| compound | symmetry | system | theory | valence band maximum below the vacuum level [eV] |
|---|---|---|---|---|
| ordered Cs0.5Li0.5Br | P4/nmm | (100) surface, 15.7 Å thick film | DFT (PBEsol) | 6.03 |